DFT results

r2SCAN+rVV10 predicts that polar orthorhombic (Pca21) ZrO2 with Cr on 12.5% of the cation sites and compensating vacancies on 3.12% of the O sites (stress-free, one quasi-random Zr28Cr4O62 cell) (remark: not checked against measurements) has a Hill-averaged bulk modulus of 206 GPa and a Hill-averaged shear modulus of 90 GPa. HSE06 hybrid DFT gives P on Si's site next to interstitial H in beta-Si3N4 in P63/m (net spin 0 μB at charge +2 and 1 μB at charge +1, in a metastable form at charge +1) (remark: one charge is never the lowest (negative U); the pair isn't bound at some charges) a (2+/+) charge transition level above the VBM of 4.16 eV and a (2+/+) charge transition level below the CBM of 1.61 eV. HSE06-D3(BJ)//r2SCAN+rVV10 with a CCSD(T) cluster correction gives the etch step (*O)SiF3 + HF(g) → *OH + SiF4(g) (HF breaking the last Si-O back bond, with a neighbouring group of the surface as the proton's relay; once the site has reacted with 2 HF) on amorphous SiO$_2$ surface with 1.4 free OH/nm² (at the Si that starts bonded to F at 1.56, F at 1.57, F at 1.58 and O at 1.59 Å, whose 1.59 Å bond breaks, 1.45 nm² cell) (remark: not checked against measurements; one patch of a glass that a learned potential made; one site of one small amorphous model; the surface is metastable, as it has a lower form) an energy change on adsorption of the intact reactant (negative if bound) of -0.40 eV, a ΔE$_{rxn}$ with reactants and products at infinite separation of 0.06 eV, a relative energy of the adsorbed product state (separated reactants = 0) of -0.23 eV and a desorption energy of the gas-phase product of 0.29 eV. r2SCAN meta-GGA gives the recoil ejection of O from the surface of pristine (100) facet of MgO (kick 25° from the outward normal at a random open azimuth to the O atom, which has 5 O-Mg bonds to the surface and is outermost, 1.41 nm² cell at 0 K) (remark: not checked against measurements) an energy to remove a neutral O atom to infinity without relaxation of 9.51 eV. r2SCAN meta-GGA gives a Si dangling bond (backed by two O and one Si) with added SH near the interface of SiO2 on Si(110) (1.4 Å into the amorphous SiO2 from interface 1) (remark: one site in one model; the site was built around H, so may be tight; a lower structure may be missing; not checked against measurements) a passivation reaction energy (negative if exothermic) exchanging atoms with orthorhombic S8 and H2 molecules (Fermi level at mid-gap of Si) of -1.67 eV and a H$_2$S passivation energy E$_{pass}$ with 1/2 H$_2$ evolved (E$_F$ = E$_v$ + E$_g$/2 of Si, exothermic if negative) of -1.39 eV. rev-vdW-DF2 gives [Al(N(CH$_3$)$_2$)3Cl] adsorbed on the CoAl(110) slab with both Al and Co in its terminating layer (remark: this method missed its lab check) a formation energy with Al(s), CH$_4$(g), NH$_3$(g), HCl(g) and H$_2$(g) as reference species of 1.45 eV. rev-vdW-DF2 gives the surface reaction SiH$_4$(ad) → SiH$_3$(ad) + H(ad) on the Si termination of C54-TiSi$_2$(111) in the presence of 8.8 preadsorbed Br atoms per nm² (1.36 nm² cell) (remark: this method missed its lab check on clean surfaces' barriers; the surface itself rearranges; an adsorbed state may be short-lived; the layer has a lower arrangement that the search missed; the barrier may be too high, as the path starts above the reactants' lowest state; counts from the reactant's rearranged layer; the top may be too high, as its layer is in a higher form than the reactant's; the search may have missed a lower arrangement of the layer; may include a further rebuilding of the surface; the layer is metastable) a reverse barrier referenced to the products adsorbed separately of 1.07 eV. HSE06 on r2SCAN geometries gives ZnO:Zr (P63mc, [Zr] = 2.6×10²¹ cm⁻³, 6.25% of Zn sites) (periodic array of neutral dopants, at the undoped r2SCAN lattice, no spin-orbit coupling) (remark: this method missed its lab check) a calculated electron-induced band gap change in the pristine host (jellium model, equal carrier density) of -0.489 eV, an increase in the absorption threshold energy on adding the same number of electrons to the undoped host in jellium of 2.499 eV, an optical effective mass of the undoped host with the same number of electrons added in a jellium background of 0.632 m₀ and an unscreened plasma frequency of the undoped host with the same number of electrons in a jellium background of 3.40 eV. rev-vdW-DF2 gives CH$_3$C(CH$_2$)CH$_2$ on Ru/Si-terminated RuSi(110) (CsCl prototype) a shortest C-Ru distance (adsorbate C, surface Ru) of 2.26 Å and a longest C-C bond length in the adsorbate of 1.50 Å. r2SCAN meta-GGA gives Sc-substituted wurtzite GaN (16.7% of all cation sites) with substitution limited to every second c-plane cation layer (stress-free, Ga40Sc8N48 cell, single domain) (remark: the same calculation in r2SCAN+rVV10 missed its lab check) a piezoelectric strain coefficient d$_{33}$ of 4.6 pm/V, a piezoelectric strain coefficient d$_{31}$ of -2.0 pm/V, a piezoelectric strain coefficient d$_{15}$ of -3.4 pm/V and a d33,f (clamped film, along c) of 3.16 pm/V. HISS predicts that a substitutional nitrogen impurity (N_O) in an amorphous oxide of In and Ga in the atomic ratio 1:5 (at an O site originally bonded to Ga at 1.85 Å, Ga at 1.86 Å, In at 2.18 Å) (remark: a learned potential made the glass; not checked against measurements, and a related check on crystals missed; a single hole may be bound too weakly; one site in one model) has an effective electron–electron correlation energy U of 0.58 eV. HISS gives Cl on O's site in amorphous In-Ga-Zn oxide (In:Ga:Zn = 3:2:1) (mean over sites) (remark: a learned potential made the glass; not checked against measurements; some of its traps are shallow in r2SCAN, and may ionise in a larger cell) a (+/-) charge transition level below the CBM of -0.69 eV. PBEsol on rescaled r2SCAN geometries gives C trapped at a vacancy of Ni in Ni3Si in Pm-3m (C next to 5 Ni, including the vacancy's formation, C taken from diamond, removed Ni referred to the pure element) (remark: not checked against measurements) a solution energy E$_{sol}$ excluding zero-point energy of 2.62 eV. rev-vdW-DF2 predicts that cleavage of hydrogen from surface-bound SiH$_2$N(CH$_3$)$_2$, with SiHN(CH$_3$)$_2$ and H both staying adsorbed, on tetragonal WSi$_2$(112) terminated by silicon has a Si–H distance in the transition state, breaking bond of 2.06 Å, a TS imaginary mode frequency with a frozen slab (absolute value) of 234 cm^-1, a net atomic Bader charges summed over the adsorbate in the transition state of -0.69 e and a ΔE$_{ZPE}$‡ for the forward reaction of -0.09 eV. ωB97M-V//ωB97X-D3(BJ) gives gaseous In(OAc) (name: (acetato)indium) (remark: not checked against measurements) an IE_v of 8.99 eV, an adiabatic ionisation energy of 8.79 eV, a VEA of 0.12 eV, an EA (adiabatic) of 0.19 eV and a vertical electron detachment energy of the anion of 0.37 eV. ωB97X-D3(BJ) predicts that gaseous GaMe3(SMe2)⁺ (doublet, cation of: (dimethyl sulfide)trimethylgallium) has a largest C–Ga–S bond angle of 107 deg.